Calculated properties

| crystal | space group | system | theory | remark | result |
|---|---|---|---|---|---|
| orthorhombic Fe2Co | #69 | - | LDA | - | electronic density of states near the Fermi level (within about 0.2 eV) 0.648 states/eV per atom; ⟨vF⟩ 4.071 10⁵ m/s; spin polarization near the Fermi level -43.89 %; maximum site-projected spin moment 2.564 Bohr magnetons |
| Rh6CoPt2 | - | slab cut parallel to the (100) plane, thickness t ≈ 11 Å (ordered-cell indices) | r²SCAN | - | electronic density of states near the Fermi level (within about 0.2 eV) 1.236 states/eV per atom; spin polarization near the Fermi level -2.98 %; maximum site-projected spin moment 2.317 Bohr magnetons |
| trigonal Co2Si3 | #164 | - | PBEsol+SOC | - | electronic density of states near the Fermi level (within about 0.2 eV) 0.313 states/eV per atom |
| hexagonal RhCo3 | #194 | (0001) surface plane, 8.1 Å thick | HSE | doubtful: the cells may be in different spin or electronic states, so their differences needn't come from the stated change | electronic density of states near the Fermi level (within about 0.2 eV) 0.312 states/eV per atom; spin polarization near the Fermi level -27.08 %; maximum site-projected spin moment 2.265 Bohr magnetons |
| tetragonal Mg2ZrRh | #139 | - | GGA-PBEsol | - | electronic density of states near the Fermi level (within about 0.2 eV) 0.532 states/eV per atom; isotropic shear modulus μ (Hill approximation) 44.27 GPa; Young's modulus E in the Hill approximation 112.0 GPa; elastic modulus C11 118.5 GPa; elastic modulus C12 79.07 GPa; elastic modulus C13 53.88 GPa |
| hexagonal CaZnGe | #189 | (10-10) surface plane, 17.9 Å thick | BEEF-vdW | - | electronic density of states near the Fermi level (within about 0.2 eV) 0.208 states/eV per atom |
| TiNbNi2Zn2 | - | slab cut parallel to the (10-10) plane, thickness of about 15 Å, with substitution of the outermost Ni by Co | r²SCAN | - | electronic density of states near the Fermi level (within about 0.2 eV) 0.615 states/eV per atom; spin polarization near the Fermi level -3.44 %; maximum site-projected spin moment 1.611 Bohr magnetons |
| tetragonal CaZn4Al2 | #139 | (101) surface plane, 4.1 Å thick | r²SCAN | - | electronic density of states near the Fermi level (within about 0.2 eV) 0.527 states/eV per atom |
| monoclinic Fe5Pt4Pd | #10 | (110) surface plane, 9.2 Å thick | GGA-PBEsol | - | electronic density of states near the Fermi level (within about 0.2 eV) 0.950 states/eV per atom; spin polarization near the Fermi level -49.56 %; maximum site-projected spin moment 3.131 Bohr magnetons |
| hexagonal AuZn5 | #189 | (10-10) surface plane, 4.1 Å thick | r2SCAN+SOC | - | electronic density of states near the Fermi level (within about 0.2 eV) 0.362 states/eV per atom |
| hexagonal TiPo | #194 | (10-10) surface plane, 6.4 Å thick | GGA-PBEsol | - | electronic density of states near the Fermi level (within about 0.2 eV) 0.995 states/eV per atom |
| orthorhombic TaIr5 | #65 | (100) surface plane, 3.9 Å thick | GGA-PBEsol | - | electronic density of states near the Fermi level (within about 0.2 eV) 1.513 states/eV per atom |
| hexagonal LaRu | #194 | (11-20) surface plane, 4.9 Å thick | r²SCAN | - | electronic density of states near the Fermi level (within about 0.2 eV) 0.725 states/eV per atom |
| orthorhombic V3Al | #65 | (010) surface plane, 4.2 Å thick | GGA-PBEsol | - | electronic density of states near the Fermi level (within about 0.2 eV) 1.244 states/eV per atom |
| orthorhombic Pt2Cu | #63 | (001) surface plane, 5.8 Å thick | HSE | - | electronic density of states near the Fermi level (within about 0.2 eV) 0.561 states/eV per atom |
| monoclinic AuSn4Sb | #15 | (001) surface plane, 5.9 Å thick | GGA-PBEsol | - | electronic density of states near the Fermi level (within about 0.2 eV) 0.412 states/eV per atom |
| Pd2Au4In3 | - | slab cut parallel to the (001) plane, thickness t ≈ 8 Å (ordered-cell indices) | GGA-PBEsol | - | electronic density of states near the Fermi level (within about 0.2 eV) 0.351 states/eV per atom |
| tetragonal CeTiGe | #129 | - | PBEsol+SOC | - | electronic density of states near the Fermi level (within about 0.2 eV) 2.580 states/eV per atom; maximum site-projected spin moment 0.214 Bohr magnetons; largest orbital moment magnitude on any atom 0.137 Bohr magnetons |
| Zr2Al3 | Fdd2 | (100) surface, 11.9 Å film | HSE | - | electronic density of states near the Fermi level (within about 0.2 eV) 0.443 states/eV per atom |
| Hg2CuTi-type Mn2CoGe | - | - | LDA | - | electronic density of states near the Fermi level (within about 0.2 eV) 0.854 states/eV per atom; ⟨vF⟩ 1.279 10⁵ m/s; spin polarization near the Fermi level 92.68 %; maximum site-projected spin moment 2.500 Bohr magnetons |
| Mg5IrPd4 | P4/mmm | (101) surface, 9.3 Å film | LDA | - | electronic density of states near the Fermi level (within about 0.2 eV) 0.406 states/eV per atom |
| Ti2Co2Pd | P4/mbm | (101) surface, 9.3 Å film | r²SCAN | - | electronic density of states near the Fermi level (within about 0.2 eV) 0.883 states/eV per atom |
| Au2Ag8Zn | - | slab cut parallel to the (001) plane, thickness t ≈ 12 Å (ordered-cell indices) | rMS-RPBEl | - | electronic density of states near the Fermi level (within about 0.2 eV) 0.270 states/eV per atom |
| tetragonal Zr2AsN | #123 | (110) surface plane, 7.6 Å thick | GGA-PBEsol | doubtful | electronic density of states near the Fermi level (within about 0.2 eV) 0.489 states/eV per atom |